Computed values

Ru (0001), bare, reaction Ru(EtCp)2 → C14H17Ru* + H* (by C-H scission; Ru(EtCp)2 = bis(ethylcyclopentadienyl)ruthenium) at a full inhibitor layer of trimethoxy(propyl)silane (bound by Si(nPr)(OMe)3 → SiC6H15O3* + ½ H2; 1.9 per nm²), slab cell with a surface area of 1.57 nm²
functional: optB88-vdW//r²SCAN+rVV10
remark: not checked against measurements
reaction energy from the separated reactants to the adsorbed products: 0.04 eV